{"formula": "BaTi2N3", "sg": "Immm", "xc": "DFT-HSE06", "Debye temperature from elastic constants [K]": 564.5}